Task: estimate the r2SCAN meta-GGA result for a (11-23) slab of huntite (C4CaMg3O12) (terminated by O over 2 O and C, from the bulk band edges).
Answer: electron affinity χ 1.16 eV

Task: estimate the HSE06 hybrid DFT result for a (100) slab of HfMgN2 (#141) (terminated by HfMgN2 over HfMgN2, from the bulk band edges).
Answer: electron affinity χ 2.83 eV

Task: estimate the r2SCAN meta-GGA result for a (110) slab of BaP10 (#36) (terminated by P over P and P, from the bulk band edges).
Answer: electron affinity χ 3.70 eV

Q: What does r2SCAN meta-GGA give for a (10-10) slab of F2K3NaO6P2 (#164) (terminated by half a layer of KNa over 2 O, from the bulk band edges)?
A: The electron affinity χ is -0.53 eV.

Q: What does r2SCAN meta-GGA give for a (001) slab of O12Sr4Ti3Zr (#123) (terminated by ZrO2 over SrO, from the bulk band edges)?
A: The electron affinity χ is 2.77 eV.

Task: estimate the r2SCAN meta-GGA result for a (111) slab of Ba2F2S3Sn (#62) (terminated by 2 S over half a layer of Sn, half a layer of S and Sn, from the bulk band edges).
Answer: electron affinity χ 3.64 eV

Task: estimate the r2SCAN+U result for a (001) slab of Co2K6O7 (#14) (terminated by O over K and CoO, from the bulk band edges).
Answer: electron affinity χ 2.34 eV

Q: What does r2SCAN+U+rVV10 give for the (11-1) surface of CoPO3F·3H2O (P-1) (ending in 2 O over 2 H, from the bulk band edges)?
A: The electron affinity χ is 3.45 eV.

Q: What does HSE06 hybrid DFT give for a (100) slab of AlBa2LaTe5 (#36) (terminated by half a layer of AlBa2LaTe5 over AlBa2LaTe5, from the bulk band edges)?
A: The electron affinity χ is 3.24 eV.

Q: What does HSE06 hybrid DFT give for a (100) slab of tungstia (WO3) (#113) (terminated by half a layer of O over half a layer of O and W, from the bulk band edges)?
A: The electron affinity χ is 6.10 eV.
Experimentally, WO3 (P21/c) has an electron affinity of 6.4 eV.

Q: What does r2SCAN meta-GGA give for a (100) slab of LaOPZn (#129) (terminated by LaOPZn over LaOPZn, from the bulk band edges)?
A: The electron affinity χ is 3.03 eV.

Task: estimate the HSE06 hybrid DFT result for a (100) slab of double perovskite barium magnesium tungstate (terminated by MgWO4 over O, from the bulk band edges).
Answer: electron affinity χ 2.97 eV

Task: estimate the r2SCAN+rVV10 result for a (111) slab of cesium tetrachloroplatinate(II) (Cs2PtCl4) (#123) (terminated by Cl over Cs2PtCl2, from the bulk band edges).
Answer: electron affinity χ 3.48 eV

Task: estimate the HSE06 hybrid DFT result for the (100) surface of Pb4Zr3TiO12 (I4mm) (ending in Zr3TiO8 over Pb4O4, from the bulk band edges).
Answer: electron affinity χ 2.73 eV

Task: estimate the HSE06 hybrid DFT result for a (001) slab of GaI4Tl (#14) (terminated by I over I, from the bulk band edges).
Answer: electron affinity χ 3.60 eV

Task: estimate the HSE06 hybrid DFT result for a (01-12) slab of As2CaGa2 (#166) (terminated by half a layer of Ca over Ga, from the bulk band edges).
Answer: electron affinity χ 2.03 eV